Calculated properties

According to HSE06, a S_C-Be_C pair in cubic diamond (C) (charge -1, spin 1/2, about Cs symmetry, nucleus: C with 4 C at 1.54 to 1.56 Å, 2.96 Å from the atom with the most spin) has a smallest-magnitude principal component of the carbon-13 HFC tensor of 25.9 MHz, a middle principal component of the carbon-13 HFC tensor (ordered by magnitude) of 26.6 MHz, a largest-magnitude principal component of the carbon-13 HFC tensor of 29.4 MHz and a core spin-polarisation contribution to the ¹³C Fermi contact term of 0.13 MHz.

At the HSE06 level, Be on Si's site in 4H-SiC (P63mc) (4H polytype, charge -1, spin 1/2, on the hexagonal site of Si, about Cs symmetry, nucleus: C with 1 Be at 1.83 Å and 3 Si at 1.85 to 1.86 Å, 3.21 Å from the atom with the most spin, mean of 2 alike) shows a smallest-magnitude principal component of the carbon-13 HFC tensor of 5.19 MHz, a middle principal component of the carbon-13 HFC tensor (ordered by magnitude) of 5.36 MHz, a largest-magnitude principal component of the carbon-13 HFC tensor of 19.8 MHz and a core spin-polarisation contribution to the ¹³C Fermi contact term of -5.04 MHz.